ordered In$_{0.25}$Al$_{0.75}$As in P$\bar{4}$3m, +2.25% uniaxial deformation along [001] by B3LYP => theoretical bandgap 2.29 eV
CrTi$_6$C$_4$Al in P$\bar{6}$m2, (0001)-plane biaxial strain: +0.5% by PBE => electronic DOS in a window of about ±0.4 eV centered on the Fermi energy 0.442 states/eV per atom, spin polarization ratio near the Fermi energy 5.80 %, maximum atom-resolved spin moment 2.567 Bohr magnetons, ΔE vs. the undeformed cell 0.662 meV per atom, mean in-plane stress (negative in compression) 1.851 GPa
Pd$_2$Ni$_3$ in I4/mmm by EAM (force field) => average volume per atom 12.6 Å³/atom
Sr$_2$MnVO$_6$ in Pmm2, at the lattice parameters of Ba$_2$MnVO$_6$ by PBE => total magnetic moment per atom 0.36 μB/atom